First-principles data

α-sodium aluminium hydride(101) surface, 4.5 Å film by HISS => calculated band gap 6.53 eV